Computed values

At the PBEsol+DMFT level, orthorhombic NbMoWReSe8 [Pmm2] (-0.75% biaxial strain in the (010) plane) shows a max. long-lived d moment (PM state) of 0.126 Bohr magnetons, a largest instantaneous d-shell magnetic moment of 1.698 Bohr magnetons and an effective mass enhancement of 1.023.
According to PBEsol+DMFT, orthorhombic iron nickel boride FeNi7B4 [Cmm2] (+3% shear strain between [001] and [010]) has a max. long-lived d moment (PM state) of 0.989 Bohr magnetons, a largest instantaneous d-shell magnetic moment of 1.965 Bohr magnetons and an effective mass enhancement of 1.741.
According to PBEsol+DMFT, rhombohedral NbSn2S3Se3 [R3] has a max. long-lived d moment (PM state) of 0.146 Bohr magnetons, a largest instantaneous d-shell magnetic moment of 1.669 Bohr magnetons and an effective mass enhancement of 1.062.
According to PBEsol+DMFT, cubic manganese ruthenium rhodium germanide MnRuRhGe [F-43m] (-2% biaxial strain in the (001) plane) has a max. long-lived d moment (PM state) of 3.607 Bohr magnetons and a largest instantaneous d-shell magnetic moment of 3.763 Bohr magnetons.
According to PBEsol+DMFT, monoclinic Co-Ru-Sn compound CoRu5Sn6 [C2/m] has a max. long-lived d moment (PM state) of 0.976 Bohr magnetons, a largest instantaneous d-shell magnetic moment of 1.564 Bohr magnetons and an effective mass enhancement of 1.921.
According to PBEsol+DMFT, orthorhombic Mo-Au compound MoAu3 [Pmmn] has a max. long-lived d moment (PM state) of 1.117 Bohr magnetons, a largest instantaneous d-shell magnetic moment of 2.181 Bohr magnetons and an effective mass enhancement of 1.751.
At the PBEsol+DMFT level, cubic Ta-Rh-Co-Zn compound TaRhCoZn [F-43m] (+1.2% biaxial strain in the (110) plane) shows a max. long-lived d moment (PM state) of 0.455 Bohr magnetons, a largest instantaneous d-shell magnetic moment of 1.465 Bohr magnetons and an effective mass enhancement of 1.521.
At the PBEsol+DMFT level, trigonal NiSb4Te7 [P-3m1] (at 8 GPa) shows a max. long-lived d moment (PM state) of 0.370 Bohr magnetons, a largest instantaneous d-shell magnetic moment of 0.989 Bohr magnetons and an effective mass enhancement of 1.425.
According to PBEsol+DMFT, cubic iron titanium silicide Fe4Ti3Si [Im-3m] has a max. long-lived d moment (PM state) of 0.101 Bohr magnetons, a largest instantaneous d-shell magnetic moment of 1.643 Bohr magnetons and an effective mass enhancement of 1.286.
At the PBEsol+DMFT level, tetragonal lanthanum ruthenium silicide LaRu2Si2 [I4/mmm] shows a max. long-lived d moment (PM state) of 0.032 Bohr magnetons, a largest instantaneous d-shell magnetic moment of 1.434 Bohr magnetons and an effective mass enhancement of 1.072.
According to PBEsol+DMFT, tetragonal Ag-Co compound AgCo4 [I4/m] (+1.5% biaxial strain in the (001) plane) has a max. long-lived d moment (PM state) of 1.018 Bohr magnetons, a largest instantaneous d-shell magnetic moment of 1.674 Bohr magnetons and an effective mass enhancement of 2.846.
According to PBEsol+DMFT, orthorhombic Re-Fe compound Re5Fe [Cmmm] (on the lattice of Mn5Fe) (remark: doubtful: a control may not isolate what it is meant to, or may not be quite as described) has a max. long-lived d moment (PM state) of 0.467 Bohr magnetons.